First-principles data

Calculations on an In atom (with a share of the trapped electrons; neighbours O at 2.12, 2.13, 2.21 and 2.27 Å; nearest metal In at 2.83 Å; 1.78 Å from the defect) at an O vacancy holding one H (charge -1; as H on metal; the missing O was bonded to 3 In and 1 Ga; nearest metals In at 1.6 Å, In at 1.8 Å, In at 2.2 Å, Zn at 3.5 Å and Ga at 3.6 Å) in InGaZnO4 with an amorphous structure with LAK ΔSCF on r2SCAN geometries (remark: not checked against measurements; a learned potential made the glass; metals trap two of the electrons, and in HSE06 such forms are almost never as stable as charge +1; without the cell's charged background, about 0.2 eV higher per unit of positive charge) yield a core-level In 3d binding-energy shift (relative to its element's mean in the defect-free film) of -0.08 eV. With r2SCAN ΔSCF, we obtain for indium-site lithium (Li_In) in bixbyite In2O3 (charge -2, on the In site with 6 O at 2.13 to 2.23 Å, atom: In with 6 O at 2.12 to 2.23 Å, 3.4 Å from the defect) (remark: such values missed their lab check, which had only other elements) a core-level In 3d binding-energy shift (relative to the same site in the perfect crystal) of -0.87 eV, a core-level In 3d binding-energy shift (relative to the mean over In's sites in the perfect crystal) of -0.91 eV, an initial-state part of the In 3d shift (relative to the same site in the perfect crystal) of -0.87 eV and a final-state (screening) part of the In 3d shift (relative to the same site in the perfect crystal) of 0.00 eV. Calculations on an In atom (neighbours O at 2.11, 2.12, 2.13, 2.15 and 2.29 Å; nearest metal In at 3.18 Å) in amorphous InGaZnO_x (In/Ga/Zn molar ratio 5/1/3) (defect-free, quenched sample 4) with HSE06 ΔSCF on r2SCAN geometries (remark: not checked against measurements; a learned potential made the glass) yield a core-level In 3d binding-energy shift (relative to its element's mean in the defect-free film) of 0.43 eV. With LAK ΔSCF on r2SCAN geometries, we obtain for an In atom (with a share of the trapped electrons; neighbours O at 2.09, 2.17, 2.25 and 2.40 Å; nearest metal Zn at 2.67 Å; 3.27 Å from the defect) at interstitial H (charge -1; as a hydroxyl; nearest metals Ga at 2.4 Å, Zn at 2.6 Å, In at 2.9 Å, Zn at 3.0 Å and Zn at 3.0 Å) in amorphous In-Ga-Zn oxide (In:Ga:Zn = 1:3:2) (remark: not checked against measurements; a learned potential made the glass; metals trap two of the electrons, and in HSE06 such forms are almost never as stable as charge +1; includes a lasting rearrangement of the glass; without the cell's charged background, about 0.2 eV higher per unit of positive charge) a core-level In 3d binding-energy shift (relative to its element's mean in the defect-free film) of -0.61 eV. Calculations on an In atom (neighbours O at 2.07, 2.09, 2.21 and 2.37 Å; H at 1.78 Å; nearest metal Zn at 3.15 Å; 1.78 Å from the defect) at an O vacancy holding two H (charge 0; as two H on metals; the missing O was bonded to 3 In and 1 Zn; nearest metals In at 2.1 Å, In at 2.2 Å, Zn at 2.3 Å, In at 3.1 Å and In at 3.2 Å) in amorphous InGaZnO_x (In/Ga/Zn molar ratio 10/1/1) with HSE06 ΔSCF on r2SCAN geometries (remark: not checked against measurements; a learned potential made the glass) yield a core-level In 3d binding-energy shift (relative to its element's mean in the defect-free film) of -0.17 eV. Calculations on an In atom (neighbours O at 2.11, 2.13, 2.16, 2.16, 2.17 and 2.33 Å; nearest metal Zn at 3.11 Å; 2.46 Å from the defect) at interstitial H (charge +1; as a hydroxyl; nearest metals In at 2.4 Å, In at 2.5 Å, In at 2.6 Å, Ga at 3.1 Å and In at 3.1 Å) in amorphous InGaZnO_x (In/Ga/Zn molar ratio 3/1/1) with HSE06 ΔSCF on r2SCAN geometries (remark: not checked against measurements; a learned potential made the glass; without the cell's charged background, about 0.2 eV higher per unit of positive charge) yield a core-level In 3d binding-energy shift (relative to its element's mean in the defect-free film) of 0.03 eV.